Simulation summary

B-doped GaSb (F-43m, 5.5×10²⁰ cm⁻³, 3.12% of Ga sites substituted) (periodically arranged neutral dopants, cell fixed to the undoped r2SCAN+rVV10 one) was studied in DFT-r2SCAN (remark: not checked against measurements), where its calculated shift in band-gap energy when only the dopants' lattice strain is included equals 0.100 eV.